First-principles data

nickel orthotitanate in #227, pressurized to 10 GPa
functional: DFT-PBEsol
volume: 9.6 Å³/atom

FePt3 in #123, under uniaxial strain of +1.6% in the [001] direction
functional: DFT (LDA)
calculated band gap: 0.00 eV

Mg2SiGeN4 in #7, (010)-plane biaxial strain: +1.5%
functional: PBE+D3
energy relative to the unstrained cell: 4.763 meV/atom
mean in-plane stress, positive in tension: 4.339 GPa

Li2AgBi in #225
functional: RPBE
density of states within about 0.4 eV of the Fermi level: 0.229 states/eV per atom